DFT results

Formula; Space group; Case; expt.; Method; Remark; Result
Y2C3N6; No. 12; -2.4% biaxial strain parallel to (001); -; N12; -; "mean clamped-ion dielectric constant 4.513; directionally averaged long-wavelength refractive index 2.124"
cubic indium nitride; -; +0.8% biaxial strain parallel to (001); unstrained InN (zincblende, F-43m): band gap 0.61 eV (direct); HSE; -; calculated minimum direct energy gap 0.477 eV
HfZr3O2; C2/m; -; -; SevenNet-0 (machine-learned potential); doubtful: it relaxed to a cell whose proportions differ from the given one's by over 8%; "transverse elastic wave velocity in the polycrystal 2.398 km/s; Debye temperature Θ_D from the average sound velocity 316.4 K"
OsGa3; No. 136; -2.4% biaxial strain parallel to (001); -; PET-OMat-S (machine-learned potential); -; "energy relative to the unstrained structure 13.42 meV/atom; direction-averaged in-plane stress σ_ip (positive for tension) -4.981 GPa"
Sr2YAgS4; No. 10; -; -; r²SCAN; -; m_h* (harmonic average over directions) 0.626 m0
La2InFeO6; No. 148; using the La2GaFeO6 cell parameters; -; GGA-PBEsol; -; "mean density of states in a window of roughly ±0.2 eV centred on E_F 0.614 states/eV per atom; spin polarisation near the Fermi level -99.99 %; maximum site-projected spin moment 0.862 μ_B"
ordered Sn0.5Ge0.5; No. 12; at 2 gigapascals; -; DFT-LDA; -; atomic volume 26.3 Å³ per atom
HgSnSe; No. 67; -; -; DFT-LDA; -; mean density of states in a window of roughly ±0.2 eV centred on E_F 0.136 states/eV per atom
Mg2Bi2AsP; C2; -; -; HSE; doubtful: the cell and its end members may not have kept one structure; mixing enthalpy with respect to C2 Mg2AsP3 and C2 Mg2Bi3As 28.25 meV/atom
Sc4Au3In; No. 166; +1% biaxial strain parallel to (10-10); -; HSE; -; "mean density of states in a window of roughly ±0.2 eV centred on E_F 0.507 states/eV per atom; energy relative to the unstrained structure 1.967 meV/atom; direction-averaged in-plane stress σ_ip (positive for tension) 1.573 GPa"
Ti2AgGa; Fm-3m; on the lattice of Sc2AgGa; -; N12-SX; -; calculated bandgap 0.00 eV
RuPdNi2Ge2; P4mm; -; -; MS1; -; atomic volume 12.9 Å³ per atom